* gaseous MoCl5(NHMe2)⁺, singlet, cation of: pentachloro(dimethylamine)molybdenum: PBE0-D3(BJ)//ωB97X-D3(BJ) (remark: a ground state's spin is unsure) electronic energy difference (triplet minus singlet) 0.22 eV
* gaseous IrOBr, name: bromooxoiridium: ωB97M-V//ωB97X-D3(BJ) electronic energy difference (triplet minus singlet) 0.19 eV
* gaseous Fe(chd)(CO)2, name: dicarbonyl(1,3-cyclohexadiene)iron: PBE0-D3(BJ)//ωB97X-D3(BJ) (remark: the triplet is spin-contaminated, so the true gap may differ much; a ground state's spin is unsure) electronic energy difference (triplet minus singlet) -0.07 eV
* gaseous Ta(NEt2)2⁺, singlet, rearranged, cation of: bis(diethylamido)tantalum: B2GP-PLYP-D3(BJ)//ωB97X-D3(BJ) (remark: a ground state's spin is unsure) electronic energy difference (triplet minus singlet) 0.04 eV